{"formula": "tetragonal tricalcium aluminate", "sg": "No. 139", "xc": "PBEsol", "lowest optical-branch frequency at the BZ center (negative for an imaginary mode) [cm-1]": 124.5}
{"formula": "tetragonal Zr₂AuZn", "sg": "No. 123", "xc": "PBEsol", "lowest optical-branch frequency at the BZ center (negative for an imaginary mode) [cm-1]": 89.39}
{"formula": "hexagonal CaLa₂Ag₆", "sg": "No. 191", "xc": "PET-OMat-S (machine-learned potential)", "lowest optical-branch frequency at the BZ center (negative for an imaginary mode) [cm-1]": 59.36}
{"formula": "orthorhombic HfW₂RuO₈", "sg": "No. 35", "xc": "PET-OMAD-S (machine-learned potential)", "lowest optical-branch frequency at the BZ center (negative for an imaginary mode) [cm-1]": 116.8}
{"formula": "FePdNi", "sg": "I4mm", "xc": "PBEsol", "lowest optical-branch frequency at the BZ center (negative for an imaginary mode) [cm-1]": 143.0}
{"formula": "Ta5Te2", "sg": "I4/mmm", "xc": "rVV10", "lowest optical-branch frequency at the BZ center (negative for an imaginary mode) [cm-1]": 36.15}
{"formula": "InSn3Bi", "sg": "P21/m", "xc": "PBEsol", "lowest optical-branch frequency at the BZ center (negative for an imaginary mode) [cm-1]": 20.86}
{"formula": "tetragonal BaIrPtGa₂", "sg": "No. 129", "xc": "PET-OMat-S (machine-learned potential)", "lowest optical-branch frequency at the BZ center (negative for an imaginary mode) [cm-1]": 50.38}
{"formula": "Ge2SnF8", "sg": "C2/m", "xc": "rVV10", "lowest optical-branch frequency at the BZ center (negative for an imaginary mode) [cm-1]": 55.94}
{"formula": "tetragonal Co₂Ni₃Cu₂", "sg": "No. 107", "xc": "PBEsol", "lowest optical-branch frequency at the BZ center (negative for an imaginary mode) [cm-1]": 93.35}
{"formula": "Sr3RhIn3Sn2", "sg": "P-62m", "xc": "SevenNet-l3i5 (machine-learned potential)", "lowest optical-branch frequency at the BZ center (negative for an imaginary mode) [cm-1]": -47.82}
{"formula": "rhombohedral La₂RhSe", "sg": "No. 166", "xc": "PET-OMat-S (machine-learned potential)", "lowest optical-branch frequency at the BZ center (negative for an imaginary mode) [cm-1]": 70.19}